Within HSE06 with r2SCAN's spin-orbit shift, a GeSe/MoSi₂N₄ van der Waals heterostructure is found to have a calculated lower sheet's gap of 2.40 eV and a calculated upper sheet's gap of 1.82 eV.

a MoSe₂/HfNCl van der Waals heterostructure was studied in HSE06 with r2SCAN's spin-orbit shift, where its calculated lower sheet's gap equals 3.37 eV and its calculated upper sheet's gap equals 1.79 eV.

Within HSE06 with r2SCAN's spin-orbit shift, a ZrSe₂/Sb₂Te₃ van der Waals heterostructure is found to have a calculated lower sheet's gap of 0.718 eV and a calculated upper sheet's gap of 1.08 eV.

Within HSE06 with r2SCAN's spin-orbit shift, a Ca(OH)₂/PbI₂ van der Waals heterostructure is found to have a calculated lower sheet's gap of 2.54 eV and a calculated upper sheet's gap of 5.13 eV.

Within HSE06 with r2SCAN's spin-orbit shift, a ZnPS₃/MoSeTe van der Waals heterostructure is found to have a calculated lower sheet's gap of 1.59 eV and a calculated upper sheet's gap of 3.43 eV.

a MoSe₂/PtO₂ van der Waals heterostructure was studied in HSE06 with r2SCAN's spin-orbit shift, where its calculated lower sheet's gap equals 3.43 eV and its calculated upper sheet's gap equals 1.79 eV.

PtSTe on WSe2 was studied in HSE06 with r2SCAN's spin-orbit shift, where its calculated lower sheet's gap equals 1.72 eV and its calculated upper sheet's gap equals 1.23 eV.

Within HSE06 with r2SCAN's spin-orbit shift, HfSSe on MoSeS is found to have a calculated lower sheet's gap of 1.94 eV and a calculated upper sheet's gap of 1.41 eV.

a MoTeSe/Mo₀.₇₅W₀.₂₅Se₂ van der Waals heterostructure was studied in HSE06 with r2SCAN's spin-orbit shift, where its calculated lower sheet's gap equals 1.78 eV and its calculated upper sheet's gap equals 1.59 eV.

Within HSE06 with r2SCAN's spin-orbit shift, PtSeTe on Mo0.5W0.5S2 is found to have a calculated lower sheet's gap of 2.05 eV and a calculated upper sheet's gap of 1.13 eV.

Within HSE06 with r2SCAN's spin-orbit shift, a PtSTe/WSeTe van der Waals heterostructure is found to have a calculated lower sheet's gap of 1.49 eV and a calculated upper sheet's gap of 1.23 eV.

Within HSE06 with r2SCAN's spin-orbit shift, a MoSi₂N₄/SnSb₂Te₄ van der Waals heterostructure is found to have a calculated lower sheet's gap of 0.585 eV and a calculated upper sheet's gap of 2.40 eV.

Within HSE06 with r2SCAN's spin-orbit shift, a MoSSe/InSe van der Waals heterostructure is found to have a calculated lower sheet's gap of 2.39 eV and a calculated upper sheet's gap of 1.94 eV.

phosphorene on MoSe2 was studied in HSE06 with r2SCAN's spin-orbit shift, where its calculated lower sheet's gap equals 1.79 eV and its calculated upper sheet's gap equals 1.55 eV.

a MoTe₂/ZrS₃ van der Waals heterostructure was studied in HSE06 with r2SCAN's spin-orbit shift, where its calculated lower sheet's gap equals 2.01 eV and its calculated upper sheet's gap equals 1.37 eV.

a PtO₂/phosphorene van der Waals heterostructure was studied in HSE06 with r2SCAN's spin-orbit shift, where its calculated lower sheet's gap equals 1.55 eV and its calculated upper sheet's gap equals 3.43 eV.

Within HSE06 with r2SCAN's spin-orbit shift, a PtTe₂/BiITe van der Waals heterostructure (remark: unreliable, as it has next to no gap) is found to have a calculated lower sheet's gap of 1.17 eV and a calculated upper sheet's gap of 0.646 eV.

a SnO/Mo₀.₅W₀.₅Te₂ van der Waals heterostructure was studied in HSE06 with r2SCAN's spin-orbit shift, where its calculated lower sheet's gap equals 1.29 eV and its calculated upper sheet's gap equals 3.96 eV.

Within HSE06 with r2SCAN's spin-orbit shift, a Mo₀.₅W₀.₅Se₂/PtSTe van der Waals heterostructure is found to have a calculated lower sheet's gap of 1.23 eV and a calculated upper sheet's gap of 1.76 eV.

Within HSE06 with r2SCAN's spin-orbit shift, a BiOCl/BiOI van der Waals heterostructure is found to have a calculated lower sheet's gap of 2.01 eV and a calculated upper sheet's gap of 3.51 eV.

Within HSE06 with r2SCAN's spin-orbit shift, MgI2 on Mo0.5W0.5S2 is found to have a calculated lower sheet's gap of 2.05 eV and a calculated upper sheet's gap of 4.25 eV.

Within HSE06 with r2SCAN's spin-orbit shift, a Bi₂Te₃/PtSeS van der Waals heterostructure is found to have a calculated lower sheet's gap of 2.11 eV.

Within HSE06 with r2SCAN's spin-orbit shift, a CdI₂/MgPSe₃ van der Waals heterostructure is found to have a calculated lower sheet's gap of 3.04 eV and a calculated upper sheet's gap of 3.12 eV.

Within HSE06 with r2SCAN's spin-orbit shift, a PtSeTe/ZrNCl van der Waals heterostructure is found to have a calculated lower sheet's gap of 2.88 eV and a calculated upper sheet's gap of 1.13 eV.